We ran G0W0@ωB97X-D3(BJ)//ωB97X-D3(BJ) on gaseous PMe2(OtBu) (name: (tert-butoxy)dimethylphosphine) and found that its binding energy of occupied level 13 (counted from the highest, with levels of like energy grouped) is 15.9 eV, its binding energy of occupied level 14 (counted from the highest, with levels of like energy grouped) is 17.2 eV and its binding energy of occupied level 15 (counted from the highest, with levels of like energy grouped) is 19.3 eV. We ran PBE0-D3(BJ)/SMD//B3LYP-D4 on the aqueous cleavage of the Ga-N bond of GaCl2(H2O)-NHGa(OH)2(H2O) (a cluster model of GaN) by H2O2 (keeping its O-O bond) (3 further explicit waters, etchant at 1 mol/L, a path on which the metal first binds the new group) (remark: this method missed its lab check; the metal has fewer neighbors than in many solids, so may react far more easily than its film; the metal may hold too few waters; ωB97M-V's barriers on metals are below measured ones; forms with a further bridge, which can be much lower, were left out) and found that its Gibbs energy barrier at 25 °C (largest rise from the reactants or any minimum reached first) is 83.1 kJ/mol and its log10 of the Eyring rate per bond in s⁻¹ (25 °C, 1 mol/L of etchant) is -1.8. We ran r²SCAN-D4//ωB97X-D3(BJ) on the gas-phase formation of SiI₄ and HCl from SiClI₃ and HI by protonolysis (remark: the same calculation in ωB97M-V missed its lab check on activation energies) and found that its activation enthalpy at 298 K (from separated reactants, singlet path) is 159.4 kJ/mol. When the fourth transition state in the aqueous cleavage of the Si-Si bond of SiF3-SiH(SiH3)2 (a cluster model of silicon) by F⁻ (3 further explicit waters, etchant at 1 mol/L, associative path; at this point: 2 H transfers) is calculated with B3LYP-D4/C-PCM, the Si-Si distance (bond to the leaving group) is 5.245 Å and the magnitude of the imaginary frequency is 461 cm-1.